Computed values

Crystal, Space group, System, Theory, Remark, Result
Y3Pd2Ga3Ge, P-62m, "(10-10) surface, 12.7 Å film", DFT (r2SCAN), -, work function 3.19 eV
Ba3NiRu2Ir3Sb4As2, "C2, no. 5", -, PET-OMat-S (machine-learned potential), -, transverse speed of sound in a polycrystal 1.677 km/s; elastic Debye temperature 193.8 K
CrZn4, -, "(110) film, film thickness ~13 Å, {210}-oriented with respect to the parent cubic axes, Cd in place of the outermost Zn", DFT (PBEsol), -, work function 3.65 eV
CrRu5Si4, P4/mmm, "neutral Cr vacancy, 40-atom cell", DFT (PBEsol), not the ground state; doubtful, density of states within about 0.4 eV of the Fermi level 0.384 states/eV per atom
HPbSeBr, "C2/m, no. 12", "H(i)^{0}, supercell size: 24 atoms", DFT-LDA, "doubtful: a missing or small moment may come from starting with too little spin, or none", net spin moment of the cell 0.000 μB; largest spin moment on one atom 0.000 μB
Y3Pt2AgIn3, "P-62m, no. 189", -, r2SCAN+rVV10+SOC, -, volume 21.7 Å³ per atom
Fe2Co2Al7, C2/m, "(010) surface, 11.1 Å film", PET-OMat-S (machine-learned potential), -, surface energy 1.96 J/m²
CaLaCuTe3, "P2_1/m, no. 11", "(0 1 0) surface, 8.6 Å slab", hybrid DFT (HSE06), -, ionization potential 5.17 eV
LaCuS2, "Pnma, no. 62", -, DFT (r2SCAN), -, calculated band gap 1.89 eV
WVS4, "Pmma, no. 51", "sheet, number of layers: 1", BEEF-vdW, -, calculated band gap 0.00 eV
Fe3Co2Ni3, "P4mm, no. 99", -, EAM (force field), -, bulk modulus 151 GPa
Ir2PdGa3, "P4/mmm, no. 123", "(1 1 0) surface, 4.1 Å slab", DFT (r2SCAN), -, surface energy 1.68 J/m²
antiperovskite Sc3InN, "Pm-3m, no. 221", "W(In), 1 out of 8", revTPSS, doubtful: it includes the strain energy of another functional's geometry, substitution energy 3.49 eV
HfRuRhIn, "F-43m, no. 216", "Al(In), 1 out of 8", hybrid DFT (HSE06), -, density of states within about 0.4 eV of the Fermi level 0.106 states/eV per atom
Pt4Ni3Ga, "C2/m, no. 12", "V(Ga)^{0}, 32-site supercell, all Δμ = 0 relative to the elemental phases", DFT (r2SCAN), doubtful: it includes the strain energy of another functional's geometry, defect formation energy 2.32 eV
CaLaCuSe2Te, Cmcm, "As substituting for Te, 1 in 6", DFT (PBEsol), "doubtful: the moment doesn't fit the electron count, so bands are partly filled on this k-mesh", net spin moment of the cell 0.576 μB; largest spin moment on one atom 0.106 μB
BaPtAl2, "R3m, no. 160", "(11-20) surface, 4.4 Å slab", optB88-vdW, -, work function 3.29 eV
Sc6Ru5Fe, "Immm, no. 71", "Fe(Ru)^{0} (site 3 of 3), supercell size: 24 atoms", DFT (r2SCAN), -, density of states within about 0.4 eV of the Fermi level 0.619 states/eV per atom; spin polarisation near the Fermi level -23.75 %; net spin moment of the cell 7.173 μB; largest spin moment on one atom 2.764 μB
Ti3GaN2, P63/mmc, "O substituting for N, 1 in 16", hybrid DFT (HSE06), -, substitution energy -1.25 eV
Pt5NiGe4, "Amm2, no. 38", "V(Pt)^{0} (site 1 of 3), 30-site supercell, all Δμ = 0 relative to the elemental phases", DFT (PBEsol), -, defect formation energy 1.01 eV
Hg3STe2, Imm2, "(100) surface, 11.2 Å film", DFT (r2SCAN), -, calculated smallest direct gap 0.701 eV
La2Pt8P, Cm, "neutral Pt-on-La antisite, 33-atom cell, from the pure elements", PET-OMat-S (machine-learned potential), -, defect formation energy 5.27 eV
ZnSn3Te4, "P4/mmm, no. 123", -, v2-sregTM, -, density of states within about 0.4 eV of the Fermi level 0.219 states/eV per atom
Sn2GeSi3N8, "R3m, no. 160", "Ce(Sn) (4-fold site), 1 out of 4", DFT (r2SCAN), -, substitution energy -1.82 eV
Po2Bi2S, "R-3m, no. 166", "sheet, 2 monolayers", DFT-LDA, -, ionization potential 4.94 eV
Sc6Ru5Ge, Immm, "(001) surface, 20.2 Å film", hybrid DFT (HSE06), -, density of states within about 0.2 eV of the Fermi level 0.492 states/eV per atom
RbMnAs, "P4/nmm, no. 129", "V(Rb)^{0}, 24-site supercell, all Δμ = 0 relative to the elemental phases", hybrid DFT (HSE06), doubtful: it includes the strain energy of another functional's geometry, defect formation energy 1.24 eV
LiYbPb, -, "(11-20) film, ~10 Å thick, outermost Li replaced by Ag", hybrid DFT (HSE06), doubtful: this k-mesh is coarse for a metal, work function 3.78 eV
Hf2Ta2V3C7, "R-3m, no. 166", "Zr(Hf), x_Zr = 25%", DFT (r2SCAN), -, lattice constant a 3.117 Å; lattice constant c 52.91 Å; mean distance from the doped site to its 6 nearest neighbours 2.300 Å; change in volume per atom 0.352 %
ScPt2In, "Fm-3m, no. 225", "(1 1 0) surface, 6.9 Å slab", hybrid DFT (HSE06), -, work function 4.30 eV
MgMo4Ir5, "P4/mmm, no. 123", "(1 0 1) surface, 11.0 Å slab", DFT (r2SCAN), -, work function 4.28 eV
ThPbI5Br, "Cc, no. 9", "Ta(Th), 1 out of 4", rVV10, -, net spin moment of the cell 1 μB; largest spin moment on one atom 0.638 μB